First-principles data

gas-phase ion-pair formation e⁻ + Zr(NMe2)(OH)2 → Zr(OH)2⁺ + NMe2⁻ + e⁻; r²SCAN-D4//ωB97X-D3(BJ) (remark: not checked against measurements); thermochemical onset at 0 K 9.57 eV
tetragonal (P42/nmc) phase of Hf0.5Zr0.5O2 doped with Gd on 6.25% of cation sites, with 1.56% of the O sites vacant for charge compensation, film constrained in plane to the (001) net of the polar phase, biaxially strained by +3%, own lowest-energy orientation, alloy modeled by one Hf15Zr15Gd2O63 SQS; HSE06 on r²SCAN+rVV10 geometries (remark: the same calculation in r2SCAN+rVV10 missed its lab check; the tetragonal cell is distorted, and is tetragonal only on average); relative energy with respect to the ferroelectric Pca2_1 film 62.3 meV per formula unit
the reaction Ni(CH2CHCH2)* + H* → Ni* + CH3CHCH2* on Si-terminated NiSi2(111); harmonic transition-state theory on RPBE//rev-vdW-DF2 (remark: the saddle is only one stage's, and another may be higher; DFT didn't follow the whole path); log10(k_f/s⁻¹) at 200 °C, per site at unit coverages -8.4; log10(k_f/s⁻¹) at 300 °C, per site at unit coverages -4.6; log10(k_f/s⁻¹) at 400 °C, per site at unit coverages -1.9; log10 of the reverse rate constant in s⁻¹ at 300 °C, per site at unit coverages -3.1
Ir in place of one Si atom 4.4 Å below the Si-terminated C54-TiSi2(111) surface, axes a < b < c; rev-vdW-DF2 (remark: the clean surface is partly reconstructed); Ir height above the topmost atoms of the clean surface -3.97 Å; distance of Ir from the ideal lattice position 0.51 Å; Ir–Si NN distance 2.42 Å; Ir–Ti NN distance 2.57 Å; Bader charge of the iridium atom -1.54 e; largest atomic displacement in the host lattice 0.30 Å
decomposition of adsorbed HN(CH3)2 to adsorbed N(CH3)2 and adsorbed H on silicon-terminated tetragonal MoSi2(112) with 14.5 extra silicon atoms preadsorbed per square nanometer, cell cross-section 1.24 nm^2; rev-vdW-DF2 (remark: the layer is metastable); nitrogen-hydrogen distance in the activated complex (bond being broken) 1.55 Å; rigid-slab imaginary frequency at the first-order saddle point, given as a positive number 871 cm-1; net QTAIM charge on the adsorbate in the transition state -0.68 e; ΔZPE‡ (forward) -0.22 eV
bare m-HfO2(-111) surface, ordered monolayer of the amine C12H27N (R-NH2 → RNH2*, R = dodecyl), Γ = 4.58 molecules nm⁻², 2/cell; rev-vdW-DF2 (remark: this kind of calculation missed its lab check; such tilts were far too large); avg. tail tilt vs. surface normal 41 degrees
[Ta(C2O4)(OH)3(H2O)](aq) + C2H2O4(aq) = [TaO(C2HO4)(C2O4)(H2O)2](aq) + H2O, ligand, in any protonation state: oxalate; ωB97M-V/SMD//B3LYP-D4 with no outer waters (remark: not checked against measurements, and ωB97M-V/SMD's mean absolute error on binding constants is 8.1 log units); logarithm of the equilibrium constant (log_10 K) at 25 °C -3.0; standard Gibbs free energy of reaction at 25 °C 17.1 kJ/mol
gaseous LaFCl2, name: dichlorofluorolanthanum; B2GP-PLYP-D3(BJ)//ωB97X-D3(BJ); IE_v 11.03 eV
gas-phase reaction Zr(N(CH3)2)4 → ZrH(N(CH3)2)3 + CH3NCH2; PBE0-D3(BJ); imaginary-mode wavenumber at the first-order saddle point, sign dropped 149 cm-1; carbon-hydrogen distance in the activated complex (bond being broken) 2.331 Å; zirconium-nitrogen distance in the activated complex (bond being broken) 2.444 Å; forming Zr-H bond distance at the TS 1.94 Å
an O vacancy with added N near the interface of amorphous Al2O3 on amorphous In3GaZn2O8, 0.4 Å into the amorphous Al2O3 from interface 1; r2SCAN (remark: one site in one model; shallow levels aren't counted); energetically favored charge state with the Fermi level at the top of the valence band of amorphous In3GaZn2O8 2 e; equilibrium charge state at E_F = E_C in a-In3GaZn2O8 -1 e
reaction Si(CH3)3(N(C(CH3)(NCH3))(CH3))* → Si(CH3)2(N(C(CH3)(NCH3))(CH3))* + CH3* on Cu(111); harmonic transition-state theory on r²SCAN+rVV10//rev-vdW-DF2 (remark: the same calculation in rev-vdW-DF2 missed its lab check on barriers); log10(k_f/s⁻¹) at 200 °C -3.6; log10(k_f/s⁻¹) at 300 °C -1.0; log10(k_f/s⁻¹) at 400 °C 0.9; log10 of the reverse rate constant in s⁻¹ at 300 °C, per site at unit coverages -1.3; log₁₀ of the surface reaction probability per collision from the gas phase at 300 °C -9.5
Si-O bond breaking by HF2⁻(aq) in SiO2 modeled as a Si(OH)F2-OSiH3 cluster, no further explicit waters, etchant at 1 mol/L, associative path; DLPNO-CCSD(T)/CBS//B3LYP-D4 plus ωB97M-V/SMD solvation (remark: this method missed its lab check; with so few waters the separated reactants lie too high, so the etchant seems too reactive); Δ‡G at 25 °C (greatest increase from the reactants or any preceding local minimum) 49.8 kJ/mol; common logarithm of the transition-state theory (TST) rate per bond per second in 1 molar etchant at 25 °C 4.1
cyclo[C(C)CCHCHCHCH] adsorbed on Mo(110) precovered with 10.7 O per nm², cell cross-section 1.12 nm^2; rev-vdW-DF2 (remark: this method missed its lab check on clean surfaces; the layer has a lower arrangement that the search missed); formation energy relative to CH4(g) and H2(g) 7.32 eV; adsorption energy penalty vs. the clean surface (positive = weaker binding) 1.31 eV
the gas-phase reaction RuHCl2 → RuCl + HCl; PBE0-D3(BJ) (remark: not checked against measurements; spin-orbit coupling is treated only roughly); ΔH_298K for the reaction 205.7 kJ/mol; reaction entropy at a temperature of 298 K and a pressure of 1 bar 119 J/(mol K)
amorphous InGaZnO4, O atom (bonded to 2 In and 1 Ga; 2.82 Å from the defect) at an O vacancy holding one H (charge +1; as H on metal; the missing O was bonded to 2 Ga and 1 Zn; nearest metals Ga at 1.8 Å, Zn at 1.8 Å, Ga at 2.9 Å, Zn at 3.8 Å and Ga at 3.9 Å); LAK on r²SCAN geometries (remark: such values missed their lab check; a learned potential made the glass); nuclear quadrupole coupling constant C_Q of ¹⁷O 4.32 MHz
aqueous Si–N bond cleavage in Si(OH)3-NHSiH3 (Si3N4 cluster model) by H2O with the assistance of NH3, explicit solvation by 3 further H2O, 1 mol dm⁻³ etchant, by an associative mechanism; ωB97M-V/SMD//B3LYP-D4 (remark: this method missed its lab check; ωB97M-V's Si-N barriers are far below those from measured etch rates); Δ‡G at 25 °C (greatest increase from the reactants or any preceding local minimum) 59.1 kJ/mol; common logarithm of the transition-state theory (TST) rate per bond per second in 1 molar etchant at 25 °C 2.4; log_10 of the per-bond second-order Eyring rate constant (M⁻¹ s⁻¹) at 25 °C in the dilute limit 2.4
gas-phase abstraction Cu(iPr-amd) + CH3 → Cu(CH3CH(CH3)NC(CH2)NCH(CH3)CH3) + CH4, iPr-amd: N,N'-diisopropylacetamidinate; PW6B95-D3(BJ)//ωB97X-D3(BJ) (remark: the same calculation in ωB97M-V missed its lab check on transition metals' reaction enthalpies); 298 K reaction enthalpy -41.5 kJ/mol
Ru(10-11) bearing an EtCp adlayer, cell cross-section 0.93 nm^2; optB88-vdW//rev-vdW-DF2 (remark: not checked against measurements); E_f per adsorbate at 1.1 nm⁻² (average, referenced to CH4(g) and H2(g)) 4.46 eV; E_f per adsorbate at 2.2 nm⁻² (average, referenced to CH4(g) and H2(g)) 4.72 eV; E_f per adsorbate at 3.2 nm⁻² (average, referenced to CH4(g) and H2(g)) 5.13 eV
fluorinated monoclinic ZrO2(001) with a bridging F density of 7.5 nm⁻², after HF adsorption at 5.6 nm⁻², removal of one surface atom as ZrF4(g), 1.07 nm^2 surface supercell; rev-vdW-DF2//r²SCAN+rVV10 (remark: not checked against measurements; a rebuilt layer, which a real surface needn't reach; an upper bound); energy cost of removal at the easiest site found, with any ligands abstracted from the surface 3.40 eV
rutile TiO2 with 4 Ta_Ti + 1 V_Ti per 12 f.u., lowest arrangement found, stress-free, space group Pmmm, the ideal rutile cell's axes a ≤ b, single domain at 0 K and fixed strain; LDA (remark: the same calculation in r2SCAN+rVV10 missed its lab check; the rutile cell can't hold a distortion that may lower it; functionals disagree on whether it's polar; undoped rutile TiO2 comes out much too soft); mean zero-frequency dielectric permittivity ε(0) 237; zero-frequency relative permittivity along a 233; ε_b(0) 233; c-axis static dielectric constant 244
gas-phase dissociative electron attachment e⁻ + GeMeEt → GeEt⁻ + CH3; B2GP-PLYP-D3(BJ)//ωB97X-D3(BJ) (remark: not checked against measurements); thermochemical onset at 0 K 1.88 eV
BO* → B* + O* on Co/Si-terminated CoSi(100); harmonic transition-state theory on optB88-vdW//rev-vdW-DF2 (remark: the same calculation in rev-vdW-DF2 missed its lab check on barriers); log10(k_f/s⁻¹) at 200 °C -5.0; log10(k_f/s⁻¹) at 300 °C -1.9; log10(k_f/s⁻¹) at 400 °C 0.3; log10 of the reverse rate constant in s⁻¹ at 300 °C, per site at unit coverages 10.4
β-Si3N4(0001) with 6.0 NH2 and 6.0 NH per nm², reaction N-H* + Mo(NtBu)2(NMe2)2 → N-Mo(NtBu)2(NMe2)* + HNMe2 (first ligand exchange), 1.50 nm² cell; RPBE//r²SCAN+rVV10 (remark: not checked against measurements; includes a rearrangement after desorption); desorption energy of the gas-phase product -1.53 eV
Si–Si bond cleavage in the SiGe cluster model SiH(GeH3)2-SiH3 by HF2⁻ in aqueous solution, explicit solvation by 3 further H2O, 1 mol dm⁻³ etchant, by an associative mechanism; r²SCAN-D4/SMD//B3LYP-D4 (remark: this method missed its lab check; no saddle was found, so a constrained structure stands in for it); Gibbs free energy of TS2 (Si–Si bond cleavage) relative to the separated reactants at 25 °C 116.8 kJ/mol
Mn(C2H2N3)(H2O)5⁺ (aq), octahedral, sextet, ligand bound by 1 ring N; ligand, in any protonation state: 1,2,4-triazole; B3LYP-D4/C-PCM with no outer waters; O–H bond length of the H with the most positive partial charge 0.971 Å; vibrational ZPE 442.4 kJ/mol; coordination number of Mn 6
2H-MoS2 (space group P63/mmc) with V replacing 2% of the Mo atoms (3.7×10²⁰ cm⁻³), non-SOC calculation, bulk layered phase, ordered array of charge-neutral dopants, undoped lattice constants from r2SCAN+rVV10; TASK on r²SCAN+rVV10 geometries (remark: the same calculation in HSE06 missed its lab check); optical effective mass for the same hole doping modelled by a uniform neutralising background instead of dopants 0.753 m0; unscreened plasmon energy of the undoped host at matched hole density in a homogeneous neutralizing background 0.822 eV
aqueous cleavage of the Si-O bond of SiH-O at a corner of the cage Si4O6, whose other corners bear H (a cluster model of hydrogen silsesquioxane) by F⁻, explicit solvation by 3 further H2O, 1 mol dm⁻³ etchant, by an associative mechanism; PBE0-D3(BJ)/SMD//B3LYP-D4 (remark: this method missed its lab check; rough, as its top isn't a saddle); Δ‡G at 25 °C (greatest increase from the reactants or any preceding local minimum) 40.6 kJ/mol; common logarithm of the transition-state theory (TST) rate per bond per second in 1 molar etchant at 25 °C 5.7
gas-phase dissociative electron attachment e⁻ + tBuSH → CH3C(CH2)(CH3)SH⁻ (as loosely held pieces) + H, parent molecule: tert-butanethiol; PBE0-D3(BJ)//ωB97X-D3(BJ) (remark: not checked against measurements); thermochemical onset at 0 K 2.03 eV
gas-phase ion-pair formation e⁻ + GaH3(PMe3) → GaH2(PMe3)⁺ + H⁻ + e⁻; PBE0-D3(BJ)//ωB97X-D3(BJ) (remark: not checked against measurements); thermochemical onset at 0 K 7.97 eV
zinc-blende GeSi [F-43m], Ta on Ge's site, ordered model, charge -1, 2 unpaired electrons, no free-carrier scattering, 1e20 defects/cm³; r²SCAN + T-matrix and Boltzmann transport (remark: this method missed its lab check on dopants that give free carriers; leaves out scattering by the defect's spin or reorientation; the real, disordered material conducts heat much less well); mean inverse phonon lifetime at 0.5 THz from the defect mass difference alone 0.023 ns⁻¹; mean inverse phonon lifetime at 1 THz from the defect mass difference alone 0.47 ns⁻¹; mean inverse phonon lifetime at 1.5 THz from the defect mass difference alone 4.2 ns⁻¹; mean inverse phonon lifetime at 2 THz from the defect mass difference alone 48 ns⁻¹; mean inverse phonon lifetime at 3 THz from the defect mass difference alone 56 ns⁻¹; mean inverse phonon lifetime at 4 THz from the defect mass difference alone 35 ns⁻¹
gas-phase reaction SeCl(OEt) → SeCl + OEt; ωB97M-V//PBE0-D3(BJ) (remark: not checked against measurements); bond dissociation energy at 298 K (as an enthalpy) 223.4 kJ/mol; reaction Gibbs energy, Δ_rG, at T = 298 K and p = 1 bar 174 kJ/mol; reaction Gibbs energy, Δ_rG, at T = 500 K and p = 1 bar 140 kJ/mol; reaction Gibbs energy, Δ_rG, at T = 700 K and p = 1 bar 105 kJ/mol
tetragonal (P42/nmc) phase of ZrO2 doped with Cd on 9.38% of cation sites, with 4.69% of the O sites vacant for charge compensation, zero stress, one Zr29Cd3O61 special quasirandom structure (SQS); r²SCAN+rVV10 (remark: the tetragonal cell is distorted, and is tetragonal only on average); V/N_cation 33.60 Å^3